Calculated properties

YMn2B2 (I4/mmm), (100) surface, 5.1 Å film by hybrid DFT (HSE06) (remark: doubtful) -> work function 4.04 eV